DFT results

[r²SCAN+rVV10] monoclinic In2Ag2Te3Se in No. 5: average frequency weighted by the Ag partial VDOS = 77 cm-1, average frequency weighted by the In partial VDOS = 116 cm-1, average frequency weighted by the Te partial VDOS = 109 cm-1, average frequency weighted by the Se partial VDOS = 144 cm-1